Simulation summary

crystal; system; theory; Z*(Sn), mean [e]; Z*(Hf), mean [e]; Z*(O), mean [e]
polar o-HfO2 with 25% of the cations replaced by Sn; zero external stress, random alloy modelled by one Hf24Sn8O64 SQS; r2SCAN+rVV10; 4.51; 5.16; -2.50